DFT results

| formula | space group | theory | remark | result |
|---|---|---|---|---|
| Cu2Cr2GeO6 | C2/m | r2SCAN+U | - | atomic volume 11.7 Å^3/atom |
| SrGdMnCrO6 | P21 | r2SCAN+U | the magnetic order is undecided | maximum local magnetic moment 6.88 Bohr magnetons; magnetic polarization J 0.73 T; lowest energy among non-FM spin configurations, referenced to FM -32 meV per magnetic atom |